PBE0-D3(BJ)//ωB97X-D3(BJ) run on insertion reaction HfI4 + SiF2 → Hf(SiF2I)I3 in the gas phase (remark: the same calculation in ωB97M-V missed its lab check on transition metals' reaction enthalpies; the bond is only partly broken in the product) finished: ΔH of reaction at 298 K = -57.2 kJ/mol
r2SCAN-D4//ωB97X-D3(BJ) run on the gas-phase protolysis Rh(cod)Cp + HBr → Rh(cod)Br + CpH, cod: 1,5-cyclooctadiene (remark: the same calculation in ωB97M-V missed its lab check on transition metals' reaction enthalpies) finished: ΔH of reaction at 298 K = 57.9 kJ/mol